Calculated properties

Within transition-state theory on r2SCAN+rVV10, the reaction SiH2Cl2(g) → SiHCl2* + H* (dissociative adsorption) at the two atoms of one dimer (bare Si and bare Si) on clean Si(001)-2×1, calculated in a cell of four dimers (1.18 nm² cell) (remark: this method missed its lab check on barriers; a barrierless path may exist) is found to have a lg(k/s⁻¹), adsorbed state → TS, at 800 °C of 10.9 and a lg(k/s⁻¹), adsorbed state → TS, at 1000 °C of 11.2.
Within transition-state theory on ωB97M-V//r2SCAN+rVV10 with a CCSD(T) cluster correction, the reaction O-H* + Si(nPr)(OMe)3 → O-Si(OMe)3* + C3H8 (first ligand exchange) on amorphous SiO2 with 4.1 OH/nm² (1.45 nm² cell) (remark: r2SCAN+rVV10 missed its lab check on barriers; one patch of a glass that a learned potential made) is found to have a lg(k/s⁻¹), adsorbed state → TS, at 100 °C of -18.2, a lg(k/s⁻¹), adsorbed state → TS, at 200 °C of -11.7, a lg(k/s⁻¹), adsorbed state → TS, at 300 °C of -7.4 and a lg(k/s⁻¹), adsorbed state → TS, at 400 °C of -4.4.
The reaction SiH2Cl2(g) → SiH2Cl* + Cl* (dissociative adsorption) at the two atoms of one dimer (bare Si and bare Si) on H-passivated Si(001)-2×1, except at the reaction site, with a single Ge atom in the closest non-bonded top-layer site of the same type (2.36 nm² cell) was studied in transition-state theory on r2SCAN+rVV10 (remark: this method missed its lab check on barriers), where its lg(k/s⁻¹), adsorbed state → TS, at 800 °C equals 11.7 and its lg(k/s⁻¹), adsorbed state → TS, at 1000 °C equals 11.7.